Calculated properties

CaMn2As2 (space group P-3m1) by r2SCAN (remark: not the ground state) => density of states within about 0.2 eV of the Fermi level 0.287 states/eV per atom, spin polarisation near the Fermi level -52.16 %, largest spin moment on one atom 4.454 μB
MgTi2B6 (space group P6/mmm), on the lattice of MgSc2B6 by MS-B86bl => density of states within about 0.2 eV of the Fermi level 0.249 states/eV per atom
Ni2AuSi (space group P4/mmm) by PBEsol => density of states within about 0.2 eV of the Fermi level 0.746 states/eV per atom, mean Fermi velocity 3.175 10⁵ m/s, shear modulus (Hill average) 62.89 GPa, Young's modulus (Hill average) 171.4 GPa, elastic constant C11 290.3 GPa, elastic constant C12 144.1 GPa
VPd3 (space group Pm-3m), +2.25% uniaxial strain along [111], other dimensions held by HISS (remark: not the ground state) => density of states within about 0.2 eV of the Fermi level 0.446 states/eV per atom, spin polarisation near the Fermi level -56.25 %, largest spin moment on one atom 2.604 μB
LaV2Si2C (space group P4/mmm), keeping the LaMo2Si2C lattice by r2SCAN+SOC => density of states within about 0.2 eV of the Fermi level 0.660 states/eV per atom
In2AlN2Sb (space group P3m1) by r2SCAN+SOC (remark: doubtful) => density of states within about 0.2 eV of the Fermi level 0.233 states/eV per atom
Sc2MnAuC (space group P4/mmm), under 4 GPa pressure by PBEsol+SOC (remark: not the ground state) => density of states within about 0.2 eV of the Fermi level 0.714 states/eV per atom, largest spin moment on one atom 2.442 μB, largest orbital moment on one atom, in size 0.037 μB
MgNb2Ti (space group P4/mmm), keeping the MgZr2Ti lattice by PBEsol => density of states within about 0.2 eV of the Fermi level 1.473 states/eV per atom, mean Fermi velocity 2.071 10⁵ m/s
La2Ni3Ga (space group P-6m2) by LDA => density of states within about 0.2 eV of the Fermi level 0.847 states/eV per atom
Ir2AlSi (space group Fm-3m) by LDA => density of states within about 0.2 eV of the Fermi level 1.038 states/eV per atom, mean Fermi velocity 2.726 10⁵ m/s
CaNi3Al2 (space group P6/mmm) by vdW-DF3-opt1 (remark: doubtful) => density of states within about 0.2 eV of the Fermi level 0.391 states/eV per atom
Fe4Co5 (space group I4/mmm), keeping the Fe4Pd5 lattice by PBEsol => density of states within about 0.2 eV of the Fermi level 1.033 states/eV per atom, spin polarisation near the Fermi level -66.74 %, largest spin moment on one atom 2.869 μB
ScZrRuZn (space group F-43m) by mBEEF => density of states within about 0.2 eV of the Fermi level 0.674 states/eV per atom
Al2Cu (space group Pmmm) by r2SCAN-L (remark: doubtful: it relaxed to a cell whose proportions differ from the given one's by over 8%) => density of states within about 0.2 eV of the Fermi level 0.336 states/eV per atom
Cu2Al3 (space group P-3m1), uniaxial [11-20] strain of +1% by TM => density of states within about 0.2 eV of the Fermi level 0.243 states/eV per atom, energy relative to the unstrained cell 0.211 meV/atom, uniaxial stress, positive in tension 1.211 GPa
TiNiGe (space group P-6m2) by r2SCAN => density of states within about 0.2 eV of the Fermi level 0.625 states/eV per atom, mean Fermi velocity 3.180 10⁵ m/s
NiZnSi (space group Imma), keeping the NiZnGa lattice by SOGGA => density of states within about 0.2 eV of the Fermi level 0.543 states/eV per atom, largest spin moment on one atom 0.000 μB
Ta8MnMo (space group P-1) by TM => density of states within about 0.2 eV of the Fermi level 0.920 states/eV per atom
AuNiO2 (space group R-3m) by LDA+U => density of states within about 0.2 eV of the Fermi level 0.498 states/eV per atom, mean Fermi velocity 3.634 10⁵ m/s, spin polarisation near the Fermi level 35.27 %, largest spin moment on one atom 1.476 μB
Ti3Co (space group Immm), [100], [001] shear strain component = +3% by r2SCAN+rVV10 => density of states within about 0.2 eV of the Fermi level 1.078 states/eV per atom, mean Fermi velocity 2.573 10⁵ m/s, energy relative to the unstrained cell 2.831 meV/atom, shear stress 2.051 GPa
Mg2Y2Au2AgZn (space group P-4m2) by HSE06 => density of states within about 0.2 eV of the Fermi level 0.508 states/eV per atom
Au6In (space group P4/mmm) by r2SCAN+rVV10 => density of states within about 0.2 eV of the Fermi level 0.308 states/eV per atom
Sc2O (space group P-3m1) by HSE06 => density of states within about 0.2 eV of the Fermi level 0.636 states/eV per atom, mean Fermi velocity 3.626 10⁵ m/s
MoB3 (space group R-3m) by SCAN+rVV10 => density of states within about 0.2 eV of the Fermi level 0.103 states/eV per atom
NbPdZn2 (space group P4/mmm) by r2SCAN => density of states within about 0.2 eV of the Fermi level 0.398 states/eV per atom, mean Fermi velocity 5.448 10⁵ m/s, Drude plasma energy (mean over directions) 5.343 eV, Drude plasma energy (in the basal plane) 5.564 eV, Drude plasma energy (along c) 4.870 eV, resistivity times mean free path, ρλ (mean over directions) 11.68 10⁻¹⁶ Ω m²
CV2 (space group P-3m1) by AM05 => density of states within about 0.2 eV of the Fermi level 0.554 states/eV per atom
VRuCoSi3 (space group R3m), (0001) in-plane biaxial strain of -2% by PBEsol => density of states within about 0.2 eV of the Fermi level 0.593 states/eV per atom, energy relative to the unstrained cell 10.61 meV/atom, mean in-plane stress, positive in tension -6.458 GPa
TiW3 (space group Immm) by r2SCAN => density of states within about 0.2 eV of the Fermi level 0.720 states/eV per atom, mean Fermi velocity 4.495 10⁵ m/s
Zr2TiAg (space group P42/mmc) by WC => density of states within about 0.2 eV of the Fermi level 1.360 states/eV per atom
antiperovskite La3AlC by r2SCAN-L => density of states within about 0.2 eV of the Fermi level 0.668 states/eV per atom
Pt2CdCu (space group P4/mmm) by PBEsol+SOC => density of states within about 0.2 eV of the Fermi level 0.466 states/eV per atom, mean Fermi velocity 6.166 10⁵ m/s
HfTiSi (space group P4/nmm) by PBEsol => density of states within about 0.2 eV of the Fermi level 0.817 states/eV per atom